compound; case; method; remark; N-H bond length (charge state 0) [Å]; harmonic N-H stretch wavenumber (charge state 0) [cm-1]; anharmonic N-H stretch wavenumber (charge state 0) [cm-1]; harmonic N-D stretch wavenumber (charge state 0) [cm-1]; anharmonic N-D stretch wavenumber (charge state 0) [cm-1]
an O vacancy with added NH near the interface of amorphous SiO2 on amorphous InGaZnO4; 1.3 Å into the amorphous InGaZnO4 from interface 1; DFT (r2SCAN); "one site in one model; this method missed its lab check"; 1.015; 3501; 3348; 2558; 2476
near-interfacial N-DB (backed by 2 Si, H added) in the Si3N4/Si(001) stack; Si side of interface 1, d = 0.7 Å; DFT (r2SCAN); "one site in one model; this method missed its lab check"; 1.017; 3463; 3302; 2530; 2444
regular Si-Si bond with added NH near the interface of Si4O5N2 on Si(001); Si side of interface 1, d = 1.0 Å; DFT (r2SCAN); "one site in one model; this method missed its lab check"; 1.018; 3467; 3319; 2533; 2454